Relaxed structures from a DFT study of cleavage through a sheet of B on N sites in the (100) plane of TiN (Fm-3m); 2.79 B per nm² or 1 per 4 primitive cells of the plane, neutral cell, cut between atomic planes 2.12 Å apart, with Ti and N outermost on both sides

They can include metastable forms, forms that only their symmetry keeps from distorting, and reference structures, such as a clean host or a free molecule. Many lattices were held, and may come from another functional. Learned potentials proposed many of the starting structures, and made any amorphous part.

A slab (1 B, 23 N and 24 Ti atoms), relaxed in r2SCAN with the first 16 atoms held:
48
Lattice="5.9841 0 0 0 5.9841 0 0 0 23.1" pbc="T T F"
N 1.497 1.495 10.481
N 4.489 1.495 10.481
Ti 0.001 2.991 10.481
Ti 2.993 2.991 10.481
N 1.497 4.487 10.481
N 4.489 4.487 10.481
Ti 0.001 5.984 10.481
Ti 2.993 5.984 10.481
Ti 1.497 1.495 12.597
Ti 4.489 1.495 12.597
N 0.001 2.991 12.597
N 2.993 2.991 12.597
Ti 1.497 4.487 12.597
Ti 4.489 4.487 12.597
N 0.001 5.984 12.597
N 2.993 5.984 12.597
N 1.497 1.495 6.205
N 4.489 1.495 6.205
N 1.497 4.487 6.205
N 4.489 4.487 6.205
Ti 0.001 2.991 6.374
Ti 2.993 2.991 6.372
Ti 0.001 5.984 6.372
Ti 2.993 5.984 6.374
Ti 1.497 1.495 8.378
Ti 4.489 1.495 8.378
N 0.001 2.991 8.365
N 2.993 2.991 8.359
Ti 1.497 4.487 8.378
Ti 4.489 4.487 8.378
N 0.001 5.984 8.359
N 2.993 5.984 8.363
N 1.499 1.494 14.732
N 4.487 1.494 14.732
Ti 0.001 2.991 14.695
Ti 2.993 2.991 14.691
N 1.499 4.489 14.732
N 4.487 4.489 14.732
Ti 0.001 5.984 14.691
Ti 2.993 5.984 14.674
Ti 1.514 1.478 16.73
Ti 4.472 1.478 16.73
Ti 1.514 4.505 16.73
Ti 4.472 4.505 16.73
N 2.993 2.991 16.814
N 0.001 5.984 16.814
N 2.993 5.984 16.9
B 0.001 2.991 17.06

A periodic cell of the crystal with a sheet of the guest (Ti24BN23), relaxed in r2SCAN:
{"group": "P4/mmm", "cell": {"a": 5.984, "c": 12.769}, "sites": [["B", "1b", 0, 0, 0.5], ["N", "1d", 0.5, 0.5, 0.5], ["N", "2e", 0, 0.5, 0.5], ["N", "2g", 0, 0, 0.1656], ["N", "2h", 0.5, 0.5, 0.1666], ["N", "4i", 0, 0.5, 0.1665], ["N", "4j", 0.2499, 0.2499, 0], ["N", "8r", 0.2511, 0.2511, 0.3324], ["Ti", "1a", 0, 0, 0], ["Ti", "1c", 0.5, 0.5, 0], ["Ti", "2f", 0, 0.5, 0], ["Ti", "2g", 0, 0, 0.3329], ["Ti", "2h", 0.5, 0.5, 0.3333], ["Ti", "4i", 0, 0.5, 0.3328], ["Ti", "4k", 0.2504, 0.2504, 0.5], ["Ti", "8r", 0.25, 0.25, 0.1661]]}
